Calculated properties

PBEsol gives a Rb atom occupying a Cs lattice site in Cs<sub>2</sub>KNiF<sub>6</sub> (Fm-3m, no. 225) (1 in 8) (remark: doubtful) a substitutional energy of 0.1 eV.